Computed values

We ran r²SCAN on intermetallic Ti$_6$Ru$_5$Ir in #71 and found that its volume is 14.5 Å³/atom.
We ran r²SCAN on substitutional Mo in hcp Fe in #194 (1 out of 36) (remark: doubtful: the cells may be in different spin or electronic states, so their differences needn't come from the stated change) and found that its mean distance from the doped site to its 12 nearest neighbours is 2.630 Å.
When intermetallic Fe$_2$Pd$_2$Ni$_5$ in #12 is calculated with r²SCAN, the mean distance from Fe to its 12 nearest neighbours is 2.561 Å.
When a Sn substitutional on Ga in intermetallic Sc$_4$RuCu$_2$Ga in #166 (1 out of 4) is calculated with PBEsol, the substitution energy is 0.00 eV.
We ran TPSS on a Cd substitutional on In in intermetallic AgInSn in #216 (1 out of 8) (remark: doubtful: it includes the strain energy of another functional's geometry) and found that its substitution energy is 0.07 eV.
When intermetallic Ru$_3$Pt$_3$Ag$_4$Cu$_4$ in #2 is calculated with HSE06, the formation energy is 0.13 eV/atom.
When the (0001) surface of CrRh3 in P63/mmc (4.2 Å film) is calculated with mBEEF (remark: doubtful: it includes the strain energy of another functional's geometry), the surface energy is 1.94 J/m2.
We ran LDA on a Sc$_3$Sb$_2$S(11$\bar{2}$0) slab in #164 (7.8 Å thick film) (remark: doubtful: it includes the strain energy of another functional's geometry) and found that its surface energy is 1.21 J/m2.
When intermetallic Ta$_6$Mo$_5$Co in #71 is calculated with HSE06, the calculated band gap is 0.00 eV.
We ran HSE06 on the (101) surface of Hf3RhCo2 in P4/mmm (11.9 Å film) and found that its density of states within about 0.2 eV of the Fermi level is 0.320 states/eV per atom, its spin polarisation near the Fermi level is 34.39 % and its largest spin moment on one atom is 1.750 μB.
We ran PBEsol on a neutral O vacancy (site 2 of 3) in KCrC4H4O10 in C2/m (40-atom cell, from the pure elements) and found that its formation energy is 4.37 eV.
When the neutral H vacancy (site 2 of 2) in RbH$_4$VO$_2$F$_4$ in #15 (periodic cell with 24 atoms) is calculated with r2SCAN+D3(BJ), the net spin moment of the cell is 3 μB and the largest spin moment on one atom is 1.574 μB.
We ran r2SCAN+SOC on BaAg$_4$As$_2$ (barium silver arsenide) in #136 (remark: doubtful: it includes the strain energy of another functional's geometry) and found that its formation energy is -0.41 eV/atom.
We ran HSE06 on a Ti$_2$VSi$_2$Ge(100) slab in #65 (10.6 Å thick film) (remark: doubtful: it includes the strain energy of another functional's geometry) and found that its surface energy is 1.62 J/m2.
When intermetallic CaScCu$_2$Ga$_2$ in #164 is calculated with PET-OMAD-S (machine-learned potential), the lowest optical phonon at the zone centre (negative if imaginary) is 98.23 cm⁻¹.
When a (100) slab of MgHg$_2$Zn$_2$Te$_5$ (magnesium mercury zinc telluride) in #44 (8.9 Å thick film) is calculated with PBEsol, the surface energy is 0.25 J/m2.
When a neutral O interstitial defect in InGaSSe in #12 (periodic cell with 24 atoms) is calculated with r2SCAN+D3(BJ), the largest shift of a host atom is 0.333 Å.
When W substituting for Zr in AlB2-type ZrB2 in P6/mmm (1 in 8) is calculated with HSEsol, the density of states within about 0.4 eV of the Fermi level is 0.141 states/eV per atom.
We ran r2SCAN+SOC on a (100) slab of TaNbC$_2$ (tantalum niobium carbide) in #129 (7.9 Å thick film) and found that its work function is 3.87 eV.
We ran PBEsol on an intermetallic TiVCrMn(110) slab in #99 (4.1 Å thick film) and found that its work function is 4.34 eV.
When Zn substituting for Mo in MgMoN2 in P63/mmc (1 in 8) is calculated with vdW-DF-cx (remark: doubtful), the net spin moment of the cell is 0.349 μB and the largest spin moment on one atom is 0.078 μB.
When a Mg substitutional on In (site 3 of 3) in intermetallic Ba$_2$Ag$_3$In$_4$Ga in #21 (1 out of 12) is calculated with PET-OMAD-S (machine-learned potential), the substitution energy is 0.45 eV.
When La substituting for Ba (site 2 of 2) in Ba2MnO3 in C2/c (1 in 8) is calculated with r2SCAN+rVV10 (remark: not the ground state; doubtful: it includes the strain energy of another functional's geometry), the substitution energy is -0.27 eV.
We ran r²SCAN on the (110) surface of HfZr3CN3 in P4mm (4.6 Å film) and found that its work function is 2.43 eV.